{"compound": "B at the Σ7 (321)[-111] symmetric tilt grain boundary in bcc W", "system": "interstitial, 1.06 solute atoms per nm²", "method": "r2SCAN", "minimum B–W separation [Å]": 2.17, "boron solute charge by Bader partitioning [e]": -1.08, "solute-induced expansion normal to the boundary (relative to the clean boundary) [Å]": 0.05}